DFT results

| Crystal | Symmetry | Theory | Theoretical energy gap [eV] |
|---|---|---|---|
| triclinic AsCa15O48ScSe15 | P1, no. 1 | r2SCANh | 4.57 |